Compound	Space group	Theory	Density of states within about 0.2 eV of the Fermi energy [states/eV per atom]
ZrTiNbAu	P4mm	HSE	0.790
InAlS2	I212121	GGA-PBEsol	0.087